Simulation summary

With r²SCAN, we obtain for Hf5NiSn3(11-22) surface in #193 (spin-restricted) a surface energy of 1.58 J/m².